| crystal | symmetry | functional | cell volume per atom [Å³ per atom] |
|---|---|---|---|
| V10Ru | No. 12 | PBEsol | 12.9 |